Calculated properties

Formula  Symmetry  System  Functional  Remark  Result
tetragonal ordered Sn0.375Si0.625  P-4m2, #115  -  hybrid DFT (HSE06)  -  calculated largest gap near EF 0.680 eV; calculated E_LUMO − E_HOMO 0.680 eV
LaNi2In  R-3m  (10-10) surface, 7.7 Å film  DFT (r2SCAN)  -  work function Φ 3.01 eV
Cu3SbSe4  I-42m  Rh substituting for Sb, 1 in 4  DFT (PBEsol)  -  energy of substitution 0.31 eV
orthorhombic ordered Si0.5Ge0.5  Imm2, #44  Bi on the Ge site (next to 4 Si), 1 in 16  LAK  -  energy of substitution 2.03 eV
Ag2Te3  Immm  (010) surface, 13.0 Å film  MS-PBEl  doubtful  density of electronic states g(E) within roughly 0.2 eV on either side of the Fermi level 0.290 states/eV per atom
monoclinic ordered Cd0.25Hg0.25Zn0.5Se  Pm, #6  -  PBEsol+D3(BJ)  -  conduction-band effective mass 0.05 m0
hexagonal Ba3AlN3  P6_3/m, #176  -  hybrid DFT (HSE06)  -  calculated largest gap near EF 1.138 eV; calculated E_LUMO − E_HOMO 1.138 eV
(11-20)-oriented trigonal CaZn2Bi2 surface  P-3m1, #164  9.1 Å film  hybrid DFT (HSE06)  doubtful: it includes the strain energy of another functional's geometry  γ_surf 0.39 J/m²
tetragonal NbVFe2  P4/mmm, #123  -  DFT (r2SCAN)  doubtful  lattice parameter a 2.963 angstrom; cell parameter along the c axis 6.232 angstrom
rhombohedral B6C  R-3m, #166  As on the C site, 1 in 8  DFT (PBEsol)  -  density of electronic states g(E) within roughly 0.4 eV on either side of the Fermi level 0.165 states/eV per atom
orthorhombic TiTaCo5Pt  Pmm2, #25  vanadium on the Ta site, 1 in 4  DFT (PBEsol)  -  density of electronic states g(E) within roughly 0.4 eV on either side of the Fermi level 1.058 states/eV per atom
bcc Nb  -  substitutional Gd, 1 in 32  DFT (PBEsol)  -  density of electronic states g(E) within roughly 0.4 eV on either side of the Fermi level 1.412 states/eV per atom; spin polarization around the Fermi energy 0.55 %; net magnetic moment of the simulation cell (spin only) 7.596 μ_B; largest single-site spin moment (m_max) 7.049 μ_B